At the PW91 level, MnCo2NiAl4 (space group Cmmm) shows a density of states within about 0.4 eV of the Fermi level of 0.546 states/eV per atom, a spin polarisation near the Fermi level of -24.64 % and a largest spin moment on one atom of 1.250 μB.